First-principles data

reduced-density amorphous InGaZnO4 (ρ = 4.75 g cm⁻³), O atom (bonded to 2 In and 2 Zn; 2.89 Å from the defect) at an O vacancy (charge 0; the missing O was bonded to 2 In, 1 Ga and 1 Zn; nearest metals Zn at 1.8 Å, Ga at 1.9 Å, In at 2.6 Å, In at 2.6 Å and Ga at 3.3 Å) by DFT-r2SCAN (remark: not checked against measurements; a learned potential made the glass; with the core hole its sign may differ) → O 1s XPS binding energy shift (initial-state approximation) referenced to the mean of all O sites in the defect-free film -0.35 eV, change in the atom's initial-state O 1s binding energy on introducing the defect 0.16 eV